Q: What does r2SCAN + SOC give for conduction-band electrons in intermetallic LiSrBi in Pnma (remark: The undoped crystal's own electrons and holes change the coefficient by 10 μV/K or more up to 10¹⁸ per cm³ at 600 K and up to 10¹⁹ at 900 K, and the second set's often at heavier doping and lower temperature too. Those values hang on the gap, and on giving electrons and holes the same relaxation time. r2SCAN usually makes a gap too narrow. HSE06 gives these bands a gap of 0.50 eV)?
A: The S at carrier concentration 1e+18 cm⁻³ and T = 600 K is -382 μV/K, the S at carrier concentration 1e+19 cm⁻³ and T = 600 K is -398 μV/K, the S at carrier concentration 1e+20 cm⁻³ and T = 600 K is -217 μV/K and the S at carrier concentration 1e+21 cm⁻³ and T = 600 K is -77 μV/K.

Task: estimate the r2SCAN + SOC result for conduction-band electrons in Ba2SrWO6 (barium strontium tungsten oxide) in C2/m.
Answer: S at carrier concentration 1e+18 cm⁻³ and T = 600 K -664 μV/K, S at carrier concentration 1e+19 cm⁻³ and T = 600 K -466 μV/K, S at carrier concentration 1e+20 cm⁻³ and T = 600 K -277 μV/K and S at carrier concentration 1e+21 cm⁻³ and T = 600 K -117 μV/K

Q: What does r2SCAN + SOC give for hole transport in BaAu2F12 (barium gold fluoride) in P-4m2 (remark: The holes are so heavy that they may hop rather than move in bands, which the calculation assumes)?
A: The S at carrier concentration 1e+18 cm⁻³ and T = 600 K is 784 μV/K, the S at carrier concentration 1e+19 cm⁻³ and T = 600 K is 586 μV/K, the S at carrier concentration 1e+20 cm⁻³ and T = 600 K is 388 μV/K and the S at carrier concentration 1e+21 cm⁻³ and T = 600 K is 194 μV/K.

Task: estimate the HSE06 + SOC result for hole transport in NaLiS (sodium lithium sulfide) in P4/nmm.
Answer: S at carrier concentration 1e+18 cm⁻³ and T = 600 K 754 μV/K, S at carrier concentration 1e+19 cm⁻³ and T = 600 K 556 μV/K, S at carrier concentration 1e+20 cm⁻³ and T = 600 K 359 μV/K and S at carrier concentration 1e+21 cm⁻³ and T = 600 K 172 μV/K